{"compound": "isolated V adatom on O-terminated TiN(111) (a full O monolayer in place of the next N layer)", "method": "r2SCAN+rVV10", "remark": "functionals disagree on its spin; an idealized termination", "distance to the nearest O atom (at its lowest site) [Å]": 1.96, "height above the clean surface's outermost atom (at its lowest site) [Å]": 1.17, "Bader charge (at its lowest site) [e]": 1.44, "magnitude of its Hirshfeld spin moment (at its lowest site) [μB]": 2.56}